nickel uranium oxide NiUO4 in Imma, No. 74
functional: r²SCAN+U
atomic volume: 12.1 Å3/atom

Sr2PdGa3 in P6/mmm
functional: r2SCAN meta-GGA
atomic volume: 25.5 Å3/atom

magnesium mercury telluride Mg2HgTe3 in Cc, No. 9
functional: MPB, on r²SCAN with the gap of HSE06
minimum pitch between two waveguides at 1550 nm: 1519 nm

Hf3MnCo8 in R3m
functional: r2SCAN meta-GGA
formation energy from the elements: -0.27 eV atom⁻¹

Er3Tl4 intermetallic in R-3, No. 148
functional: linear response in r²SCAN
λep: 0.90

strontium fluoride Sr2F5 in Ibam, No. 72, (010) slab
functional: r2SCAN meta-GGA
surface energy per unit area: 0.43 J/m²

barium calcium titanium oxide BaCa3Ti4O12 in P4/mmm, No. 123
functional: r²SCANh
net magnetization: 0.00 μ_B/atom

Cu2HgSiTe2Se2 in Fmm2, temperature: 300
functional: r²SCAN+rVV10
lattice thermal conductivity along the most conductive direction at room temperature (BTE, r2SCAN): 1.01 W/(m K)
isotopically pure average lattice thermal conductivity at room temperature (r2SCAN, BTE): 0.90 W/(m K)
4-phonon to total scattering rate ratio for heat-carrying modes (phonon BTE, r2SCAN, 300 K): 31.5 %
Λ at κ_cum/κL = 0.5 (r2SCAN phonon BTE, 300 K): 7.2 nm
r2SCAN-BTE κl ∥ a at room temperature: 1.01 W/(m K)
κ_lat,b (300 K, BTE, r2SCAN): 0.99 W/(m K)